Computed values

According to r2SCAN+rVV10, rhombohedral La2O (R-3m) has a density ρ of 6.40 g/cc, an energy above the convex hull of competing phases of 161 meV atom⁻¹, an E_coh of 5.70 eV per atom and a DOS(E_F) of 0.72 per eV per atom.
At the r2SCAN+U level, tetragonal Fe4O5 (I4/m) shows a density ρ of 5.45 g/cc and an energy above the convex hull of competing phases of 103 meV atom⁻¹.